Simulation summary

Compound  Space group  Functional  E$_{form}$ [eV atom⁻¹]
Mo2RuB2  P4/mbm  r2SCAN  -0.3